DFT-r2SCAN gives Li2 Si2 Sr1 Zn2 (C2/m) a density of 3.70 g/cm³, a cohesive energy of 2.76 eV/atom and a states at Fermi level of 0.122 per eV per atom. DFT-r2SCAN gives the (210) Ag2 Cd1 Ge1 Se4 surface (Pna2$_{1}$) a surface energy of 0.23 J/m2. DFT-r2SCAN predicts that Ca2 Lu1 O6 Ru1 (P2$_{1}$/c) has a net magnetic moment of 0.00 μB/atom. r2SCAN+U gives Ca2 O3 V1 (P-3m1) a volume of 12.3 Å³/atom. r2SCAN+rVV10 gives Ca1 Ga3 La1 S7 (Cmm2) a volume of 23.6 Å³/atom. DFT-r2SCAN predicts that Al5 Pt1 (I4/mcm) has a volume of 16.8 Å³/atom. DFT-r2SCAN predicts that Gd1 In1 Mg1 (P-62m) has a density of 6.33 g/cm³, an energy above competing phases of -57 meV/atom, a cohesive energy of 3.20 eV/atom and a states at Fermi level of 0.14 per eV per atom. r2SCAN+rVV10 gives LiSb2Te4 (R-3m) a density of 6.05 g/cm³, an energy above competing phases of 27 meV/atom, a cohesive energy of 2.78 eV/atom and a states at Fermi level of 0.37 per eV per atom. DFT-r2SCAN gives Cu3 S8 Ta2 Tl3 (C2) an electronic permittivity by r2SCAN of 5.96. DFT-r2SCAN predicts that Nb2Ni5 (Ibam) has a density of 9.08 g/cm³, an energy above competing phases of 71 meV/atom, a cohesive energy of 5.36 eV/atom and a states at Fermi level of 0.92 per eV per atom. Meep, on r2SCAN predicts that As1 Ge1 Nb1 (P4/nmm) has a wire-grid extinction ratio at 365 nm of 52.1 dB and a wire-grid transmittance at 365 nm of 56 %. DFT-HSE06 predicts that rock-salt LiCl (Fm-3m) has a calculated band gap of 7.78 eV. When it is measured, the band gap is 9.5 eV (approximate, exciton absorption not clearly separated, optical absorption).